At the WC level, Ge₂ZrTiO₆ in P4mm, #99 shows a hole mass (harmonic mean over directions) of 0.615 m_e.

According to PBEsol, GeWO₅ in Pmm2, #25 (remark: doubtful: the gap is so narrow that the bands may be inverted) has a hole mass (harmonic mean over directions) of 2.468 m_e.

According to PBE+D3, Al2NP in P-6m2 has a hole mass (harmonic mean over directions) of 1.277 m_e.

According to PBEsol+D3(BJ), MgO in Fm-3m (+1.5% uniaxial strain along [111]) has a hole mass (harmonic mean over directions) of 0.843 m_e, an energy relative to the unstrained cell of 2.216 meV/atom and a uniaxial stress, positive in tension of 5.084 GPa.

According to mBJ, HfSn3O8 in C222 (-2.25% biaxial strain in the (001) plane) (remark: doubtful) has a hole mass (harmonic mean over directions) of 2.843 m_e.

At the LDA level, BeBrCl in Ima2 (+1% uniaxial strain along [001]) (remark: doubtful) shows a hole mass (harmonic mean over directions) of 4.086 m_e.

According to PBEsol, Zn₄Mg₂Se₃Te₃ in P3m1, #156 has a hole mass (harmonic mean over directions) of 0.277 m_e.

At the PBEsol level, HfAl₂SrO₆ in I4̄2m, #121 shows a hole mass (harmonic mean over directions) of 0.964 m_e.

According to PBEsol, β-quartz-type BeF₂ (remark: doubtful) has a hole mass (harmonic mean over directions) of 4.801 m_e.

At the r²SCAN level, Zn₂CdMgO₄ in Pmm2, #25 (-2% biaxial strain in the (100) plane) (remark: doubtful) shows a hole mass (harmonic mean over directions) of 0.748 m_e.

At the PBEsol level, InGe2NbO6 in P4/mmm (remark: doubtful) shows a hole mass (harmonic mean over directions) of 0.665 m_e.

According to LDA, PbGaAlTe4 in I222 (remark: doubtful) has a hole mass (harmonic mean over directions) of 0.433 m_e.

At the LDA level, α-LiH₂N in I4̄, #82 (+0.75% shear strain between [001] and [110]) (remark: doubtful) shows a hole mass (harmonic mean over directions) of 4.243 m_e.

At the PBE+D3 level, HgCd3S3Te in Cm (remark: doubtful: the gap is so narrow that the bands may be inverted) shows a hole mass (harmonic mean over directions) of 0.135 m_e.

At the PBE level, Na₆AsPO₈ in P23, #195 (at 7.5 GPa) (remark: doubtful) shows a hole mass (harmonic mean over directions) of 3.801 m_e.

At the PBE level, Al₂GaInN₄ in P3m1, #156 shows a hole mass (harmonic mean over directions) of 0.741 m_e.